First-principles data

Calculations on Au₄RhSc₅ [P4/mmm] with DFT (r2SCAN) yield a theoretical density of 9.819 g/cc, a ⟨dNN⟩ of 2.890 angstrom, a lattice parameter a of 3.331 angstrom, a unit-cell parameter c of 17.00 angstrom and an average distance from the Rh site to its 8 nearest neighbors of 2.820 angstrom.
Calculations on C₁₂H₆Se₆ [C2/c] with r2SCAN+D3(BJ) yield a theoretical density of 2.849 g/cc, a ⟨dNN⟩ of 1.360 angstrom, an angle β between the conventional lattice vectors a and c of 93.04 °, a shortest bond length from Se to its first coordination sphere of 1.855 angstrom and a longest center-to-vertex distance in the Se coordination polyhedron of 1.926 angstrom.
Calculations on Au₂SrS₂ [P3̄m1] with DFT (r2SCAN) yield a theoretical density of 7.900 g/cc, a ⟨dNN⟩ of 2.608 angstrom, a lattice parameter a of 4.270 angstrom and an average distance from the Au site to its 4 nearest neighbors of 2.661 angstrom.
With DFT-PBEsol, we obtain for CrHg3 [I4/mmm] (remark: not the ground state) a theoretical density of 13.47 g/cc, a ⟨dNN⟩ of 3.007 angstrom, a lattice parameter a of 4.252 angstrom, a unit-cell parameter c of 8.912 angstrom and an average distance from the Hg site to its 12 nearest neighbors of 3.055 angstrom.
With DFT (r2SCAN), we obtain for CdMn₃O₄ [Pmmm] (remark: not the ground state) a theoretical density of 6.118 g/cc, a ⟨dNN⟩ of 2.222 angstrom, a lattice parameter a of 3.187 angstrom, a b-axis length of 4.544 angstrom, a unit-cell parameter c of 6.396 angstrom and an average distance from the Mn site to its 6 nearest neighbors of 2.244 angstrom.
Calculations on Nb5RuGe2 [P-4m2] with DFT (r2SCAN) yield a theoretical density of 9.044 g/cc, a ⟨dNN⟩ of 2.606 angstrom, a lattice parameter a of 5.082 angstrom, a unit-cell parameter c of 5.054 angstrom and an average distance from the Nb site to its 14 nearest neighbors of 2.947 angstrom.
With hybrid DFT (HSE06), we obtain for InNbO4 [Cc] a theoretical density of 6.175 g/cc, a ⟨dNN⟩ of 1.932 angstrom, a lattice parameter a of 9.674 angstrom, a b-axis length of 10.39 angstrom, a unit-cell parameter c of 7.512 angstrom and an angle β between the conventional lattice vectors a and c of 129.3 °.
With DFT (r2SCAN), we obtain for MoV₂CrN₄ [P3̄m1] (P-3m1 order with 9% unlike pairs) a theoretical density of 7.220 g/cc, a ⟨dNN⟩ of 2.057 angstrom, a lattice parameter a of 2.754 angstrom and a unit-cell parameter c of 21.42 angstrom.
Calculations on Ti4FeCo3 [P4/mmm] with DFT (r2SCAN) (remark: doubtful) yield a theoretical density of 6.611 g/cc, a ⟨dNN⟩ of 2.574 angstrom, a lattice parameter a of 2.985 angstrom, a unit-cell parameter c of 11.96 angstrom and an average distance from the Co site to its 12 nearest neighbors of 2.722 angstrom.
With hybrid DFT (HSE06), we obtain for TaRb₃SeTe₃ [Cm] (Cm order with 47% unlike pairs) a theoretical density of 4.349 g/cc, a ⟨dNN⟩ of 2.928 angstrom, a lattice parameter a of 13.58 angstrom, a b-axis length of 11.23 angstrom, a unit-cell parameter c of 9.007 angstrom and an angle β between the conventional lattice vectors a and c of 90.81 °.
Calculations on MnCoPtAl [F-43m] (+1% biaxial strain in the (110) plane) with DFT-PBEsol yield a theoretical density of 10.67 g/cc, a ⟨dNN⟩ of 2.552 angstrom, a shortest bond length from Al to its first coordination sphere of 2.550 angstrom, a longest center-to-vertex distance in the Al coordination polyhedron of 2.590 angstrom and an εzz (z normal to the (110) plane) of -0.773 %.
Calculations on NaCuBrI [P3m1] with DFT (r2SCAN) yield a theoretical density of 3.938 g/cc, a ⟨dNN⟩ of 2.596 angstrom, a lattice parameter a of 4.389 angstrom, a unit-cell parameter c of 7.413 angstrom and an average distance from the Na site to its 4 nearest neighbors of 2.840 angstrom.
With hybrid DFT (HSE06), we obtain for ordered Ga₀.₅Al₀.₅BAs₂ [Imm2] a theoretical density of 4.767 g/cc, a ⟨dNN⟩ of 2.199 angstrom, a lattice parameter a of 7.429 angstrom, a b-axis length of 7.454 angstrom and a unit-cell parameter c of 10.52 angstrom.
With DFT (r2SCAN), we obtain for TaW4MoC6 [P3m1] a theoretical density of 11.71 g/cc, a ⟨dNN⟩ of 2.000 angstrom, a lattice parameter a of 3.159 angstrom, a unit-cell parameter c of 17.80 angstrom and an average distance from the C site to its 4 nearest neighbors of 2.048 angstrom.
With DFT (r2SCAN), we obtain for Pb₃HgSe₂Te₂ [Cmmm] a theoretical density of 8.292 g/cc, a ⟨dNN⟩ of 3.037 angstrom, a lattice parameter a of 8.735 angstrom, a b-axis length of 13.01 angstrom, a unit-cell parameter c of 4.353 angstrom and an average distance from the Hg site to its 6 nearest neighbors of 3.113 angstrom.
With DFT-PBEsol, we obtain for Sn₃Cr₁₃ [Pm3̄m] (remark: doubtful) a theoretical density of 8.135 g/cc, a ⟨dNN⟩ of 2.496 angstrom, a lattice parameter a of 5.950 angstrom and an average first-shell bond length around the Cr site of 2.707 angstrom.